## monoclinic ordered Hf0.5Zr0.5O2 (P2_1), 2/2 SL
HSE06+BSE results
binding energy Eb of the lowest-energy direct exciton: 0.574 eV
n(589 nm) with excitonic effects: 2.293

## tetragonal Ba2ZrTiO6 (P4mm), 1/1 SL
HSE06+BSE results
binding energy Eb of the lowest-energy direct exciton: 0.621 eV
n(589 nm) with excitonic effects: 2.274